Compound, Symmetry, Case, Functional, Remark, Result
HfO2, P42/nmc, interstitial Ni, DFT-r2SCAN, this charge state isn't settled, Bader charge of the Ni atom (defect charge +4) 1.46 e
"initially bare α-quartz SiO2(0001), closed by siloxane bridges, after replacing 3.5 O per nm² by 2 F each", -, "reaction O(surface) + 2 HF(g) → 2 F(surface) + H2O(g), 1.44 nm² cell", HSE06//r²SCAN+rVV10, "not checked against measurements; a rebuilt layer, which a real surface needn't reach", mean reaction energy (from zero up to this coverage) -1.46 eV; mean reaction energy (from 2.8 per nm² up to this coverage) -2.34 eV
Mo at the fcc Cu Σ5 (310)[001] symmetric tilt GB, -, one solute per 0.81 nm² of boundary area, DFT-PBEsol, only its sign in r2SCAN was checked against measurements, Rice-Wang change in the work of separation per solute atom (negative if embrittling) (solute left where the cleavage finds it) 1.58 eV
XeF2 adsorbed on amorphous Al2O3 with 7.2 OH per nm², -, "coverage 0.90 per nm², reacted: split into Xe (unbound) and 2 × F (on Al), 2 Xe-F bonds opened", rev-vdW-DF2//r²SCAN+rVV10, "not checked against measurements; one small patch, and a learned potential made the glass; the surface is metastable, as it has a lower form; other products may be lower", reactive adsorption energy from the gas (negative if exothermic) -1.65 eV
gas-phase dissociation MoCl3(OiPr)⁺ → MoCl3 + OiPr⁺ (rearranged), -, -, ωB97M-V//ωB97X-D3(BJ), not checked against measurements, dissociation energy at 0 K 0.92 eV
Si-doped antipolar o-HfO2 (Pbca) with Si on 6.25% of cation sites and 1.56% of O sites vacant without charge compensation, -, "zero stress, one Hf30Si2O63 special quasirandom structure (SQS)", DFT-r2SCAN, not checked against measurements, energy relative to the polar Pca21 phase 6.9 meV per formula unit
Cu + Ba system (two neutral atoms in free space), -, "lowest-lying state found, unrestricted orbitals", scalar-relativistic r²SCAN, -, expectation value of S² (1.3 Å apart) 0.77; expectation value of S² (1.4 Å apart) 0.77; expectation value of S² (1.5 Å apart) 0.77; expectation value of S² (1.6 Å apart) 0.77; expectation value of S² (1.8 Å apart) 0.77; expectation value of S² (2 Å apart) 0.77
"GeH(GeH3)2-H oxidation at the Ge-H bond (Ge cluster model, oxidant: HOCl, solvent: water)", -, "extra explicit H2O: 3, etchant: 1 mol/L, mechanism: one-step oxidation", ωB97M-V/C-PCM//B3LYP-D4, "this method missed its lab check; B3LYP-D4 and ωB97M-V disagree, so the saddle may be misplaced; ωB97M-V's barriers for Ge and SiGe are far above those from measured etch rates", "Gibbs energy barrier at 25 °C (largest rise from the reactants or any minimum reached first) 139.3 kJ/mol; log10 of the Eyring rate per bond in s⁻¹ (25 °C, 1 mol/L of etchant) -11.6"
extra K atom in amorphous SiOₓ with x = 1.5, -, "defect charge +1, ensemble average over cells", r²SCAN+rVV10 on r²SCAN geometries, not checked against measurements; the glass is a bond-switching model, barrier to migrate 10 Å from its lowest site 1.34 eV
wurtzite AlN, P63mc, "W on Al's site, charge +1, 2 unpaired electrons, no free-carrier scattering, 1e20 defects/cm³, averaged over directions", PBEsol (partly with r²SCAN force constants) + T-matrix and Boltzmann transport, the same calculation in r2SCAN missed its lab check on dopants that give free carriers; the defect's scattering is probably a little low; leaves out scattering by the defect's spin or reorientation, reduction of the lattice thermal conductivity at 300 K 69 %; added thermal resistivity at 300 K 7.1 m K/kW
4-layer stack of GaSe in AbbA BccB CaaC AbbA stacking, -, "stacking sequence read from the bottom up, capital letters denote anions", rev-vdW-DF2 with spin-orbit coupling, not checked against measurements, share of the conduction band minimum on layer 1 from the bottom 24 %; share of the conduction band minimum on layer 2 from the bottom 30 %; share of the conduction band minimum on layer 3 from the bottom 27 %; share of the conduction band minimum on layer 4 from the bottom 19 %
"Mo native oxide, modeled as a-MoO3 with 4.1 OH/nm²", -, "reaction O-[C3H9Si]* + Hf(NMe2)4 → O-Hf(NMe2)3* + [C3H9Si]NMe2 (Hf(NMe2)4 = tetrakis(dimethylamido)hafnium) at a full inhibitor layer of (dimethylamino)trimethylsilane (bound by SiMe3(NMe2) + H* → SiC3H9* + C2H7N; 2.7 per nm²), less one molecule per cell,, in-plane cell area 1.46 nm²", optB88-vdW//r²SCAN+rVV10, "not checked against measurements; from a constrained structure, not a true saddle; its electronic state is in doubt; may be too low, as electrons probably enter the slab's coarsely sampled conduction band; one patch of a glass that a learned potential made", transition-state energy (relative to the separated reactants) 1.23 eV; activation barrier (from the adsorbed state) 2.96 eV
"barium-doped HfO2, antipolar orthorhombic phase (Pbca), 3.12% of cation sites doped, 1.56% of oxygen sites vacant as compensation", -, "polar-phase (111) in-plane lattice, ε∥ = +1%, this phase in its lowest-energy epitaxial orientation, single quasirandom Hf31BaO63 supercell", HSE06 on r²SCAN+rVV10 geometries, not checked against measurements, energy relative to the polar Pca21 film -11.6 meV per formula unit
the gas-phase dissociative ionization e⁻ + SnCl2(NCMe) → SnCl2⁺ + MeCN + 2 e⁻, -, NCMe: acetonitrile, B2GP-PLYP-D3(BJ)//ωB97X-D3(BJ), not checked against measurements, thermochemical threshold energy at 0 K 10.60 eV
stack of Al-doped HfO2/SiO2 on Si(001), -, "interface 3, the second interface of SiO2 with HfO2", HISS, one small model of the interface; the same calculation in HSE06 missed its lab check, valence band offset (VBM of amorphous SiO2 less that of amorphous HfO2) -0.58 eV; conduction band offset (CBM of amorphous HfO2 less that of amorphous SiO2) -1.60 eV
"Pca2₁ HfO2 with Zr on 25% of cation sites, the dopants filling neighbouring cation planes one after another along b", -, "σ = 0, Hf24Zr8O64 supercell", HSE06 on r²SCAN+rVV10 geometries, -, calculated band gap (counting any defect levels) 5.82 eV
gaseous SiH2(nBu), -, name: butyldihydridosilicon, ωB97X-D3(BJ), -, zero-point energy 3.770 eV
gaseous ZnMe(Me-amd), -, "name: (N,N'-dimethylacetamidinato)(methyl)zinc", ωB97M-V without VV10//ωB97X-D3(BJ), -, dipole moment 2.73 D
"a-Si2N2O surface (1.7 NH2 nm⁻², 3.4 OH nm⁻², 3.4 NH nm⁻²)", -, "band of the symmetric Si-N stretch of NH bonded to two Si (one mode per cell), 1.2 nm² per periodic cell", rev-vdW-DF2, "not checked against measurements; one small patch, and a learned potential made the glass; less sure, as it couples to atoms that were held", "infrared intensity (per cell, field normal to the surface) 9.2 km/mol"
amorphous Ta2O5 with 4.7 OH per nm², -, "reaction O-H* + Hf(NMe2)4 → O-Hf(NMe2)3* + HNMe2 (Hf(NMe2)4 = tetrakis(dimethylamido)hafnium) at a full inhibitor layer of (dimethylamino)trimethylsilane (bound by SiMe3(NMe2) + H* → SiC3H9* + C2H7N; 3.9 per nm²), 1.27 nm² cell, gas at 10 Pa", transition-state theory on ωB97M-V//r²SCAN+rVV10, "not checked against measurements; from a constrained structure, not a true saddle; one patch of a glass that a learned potential made; the slab has a lower form; with estimated vibrations", log10 of the rate constant of the reaction from the adsorbed state in s⁻¹ (250 °C) -42.2
an isolated pair of neutral Te and Xe atoms, -, "lowest electronic state found, relative to the separate atoms", scalar-relativistic r²SCAN, not checked against measurements, interaction energy (1.4 Å apart) 75.56 eV; interaction energy (1.5 Å apart) 53.30 eV; interaction energy (1.6 Å apart) 37.44 eV; interaction energy (1.8 Å apart) 18.07 eV; interaction energy (2 Å apart) 8.466 eV; interaction energy (2.2 Å apart) 3.901 eV
the reaction CCHCHCCO* → CCHCHC* + CO* on Rh(211), -, -, optB88-vdW//rev-vdW-DF2, the same calculation in rev-vdW-DF2 missed its lab check, activation barrier from the adsorbed reactant 0.62 eV
polar Pca2₁ orthorhombic Hf0.5Zr0.5O2, -, "(111) film, 0% epitaxial strain, one Hf16Zr16O64 SQS supercell", r²SCAN+rVV10, -, mean Born effective charge of Hf 5.25 e; mean Born effective charge of Zr 5.33 e; mean Born effective charge of O -2.65 e
Rb + W system (two neutral atoms in free space), -, "lowest-lying state found, unrestricted orbitals", scalar-relativistic r²SCAN, -, net number of unpaired spins (0.8 Å apart) 1; net number of unpaired spins (0.9 Å apart) 1; net number of unpaired spins (1 Å apart) 3; net number of unpaired spins (1.1 Å apart) 1; net number of unpaired spins (1.2 Å apart) 1; net number of unpaired spins (1.3 Å apart) 3
amorphous In-Ga-Zn-O (In:Ga:Zn = 1:1:4), -, "Zn atom (bonded to 4 O and 1 H; to 4 O without the defect; 1.71 Å from the defect) at an O vacancy holding one H (charge -1; as H on metal; the missing O was bonded to 4 Zn; nearest metals Zn at 1.1 Å, Zn at 1.6 Å, Zn at 2.2 Å, Zn at 3.2 Å and Zn at 3.3 Å)", DFT-r2SCAN, "not checked against measurements; a learned potential made the glass; metals trap two of the electrons, and in HSE06 such forms are almost never as stable as charge +1; includes a lasting rearrangement of the glass; without the cell's charged background, about 0.2 eV higher per unit of positive charge; with the core hole its sign may differ", initial-state Zn 1s binding-energy shift (relative to its element's mean in the defect-free film) 0.24 eV; initial-state Zn 1s binding-energy shift (relative to the same atom without the defect) 0.53 eV
AlTi, No. 123, "S_i center, most favorable position, S surrounded by 4 Ti and 2 Al atoms, supplied by H2S decomposition with H2 evolution", PBEsol on rescaled r²SCAN geometries, "not checked against measurements; run without spin, though r2SCAN would give the crystal moments", solution energy (without zero-point energy) 0.27 eV; solution energy (with zero-point energy from r2SCAN) 0.21 eV
the aqueous cleavage of the Si-C bond of Si(OH)3-CH3 (a cluster model of a low-k organosilicate) by water (helped by ethylenediamine), -, "3 further explicit waters, etchant at 1 mol/L, associative path", ωB97M-V/SMD//B3LYP-D4, this method missed its lab check, "Gibbs energy barrier at 25 °C (largest rise from the reactants or any minimum reached first) 153.5 kJ/mol; log10 of the Eyring rate per bond in s⁻¹ (25 °C, 1 mol/L of etchant) -14.1; log10 of the second-order Eyring rate constant per bond in L mol⁻¹ s⁻¹ (25 °C, dilute limit) -14.1"
amorphous In-Ga-Zn-O (In:Ga:Zn = 3:1:2), -, "Ga atom (bonded to 4 O; 3.20 Å from the defect) at interstitial H (charge -1; as H on metal; nearest metals Zn at 1.7 Å, Ga at 1.8 Å, In at 2.6 Å, Ga at 3.2 Å and Zn at 3.2 Å)", LAK on r²SCAN geometries, "such values missed their lab check; a learned potential made the glass; usually not the lowest form at this charge; the sign means little, as η is near 1", quadrupole coupling C_Q of ⁷¹Ga 7.5 MHz
one Fe atom on free-standing monolayer graphene with a V2 defect singly H-terminated at all 4 rim sites, -, "as-landed position, N_sheet = 74 with PBC", r²SCAN+rVV10, -, work function (on the atom's side) 4.25 eV
Ag, No. 225, "In-Rh complex formed by replacing two Ag atoms with one In and one Rh, 2.74 Å pair in a 108-site cell, parent sites 2.90 Å apart, 4 host atoms common to both first shells", RPBE on rescaled r²SCAN geometries, the same calculation in r2SCAN missed its lab check on indium's pairs in Cu and Ag, binding energy (positive if they attract) 0.175 eV
the gas-phase ligand exchange Al(CH3CH(CH3)O)(CH3)2 + SiH2Cl2 → Al(CH3CH(CH3)O)(CH3)Cl + SiH2ClCH3, -, -, transition-state theory with Eckart tunneling on PW6B95-D3(BJ)//ωB97X-D3(BJ), not checked against measurements, "log10 of the rate constant in cm³ molecule⁻¹ s⁻¹ (100 °C, high-pressure limit) -24.9; log10 of the rate constant in cm³ molecule⁻¹ s⁻¹ (200 °C, high-pressure limit) -23.1; log10 of the rate constant in cm³ molecule⁻¹ s⁻¹ (300 °C, high-pressure limit) -21.8; log10 of the rate constant in cm³ molecule⁻¹ s⁻¹ (400 °C, high-pressure limit) -20.9"
(001) rs-MgO/rs-BeO SL, -, "P21 phase, 3/1 stacking of cation planes, no applied stress", r²SCAN+rVV10, not checked against measurements; functionals give different space groups, effective coordination number of Be 2.9; largest displacement of Be from its ideal site 0.64 Å; largest displacement of O from its ideal site 0.30 Å